HISS predicts that V_O–F complex near the a-SiO2/a-InGaZnO4 interface, model 2 (z = 3.4 Å into amorphous InGaZnO4, with z = 0 at interface 2) (remark: one site in one model; includes a wider rearrangement of the stack; a lower structure may be missing; not checked against measurements) has a passivation reaction energy referenced to F2 molecules, with the Fermi level at mid-gap of amorphous InGaZnO4 (negative = exothermic) of -4.10 eV and a ΔE of the reaction defect + HF → passivated defect + 1/2 H2 at EF = midgap of amorphous InGaZnO4 (ΔE < 0 exothermic) of -1.06 eV.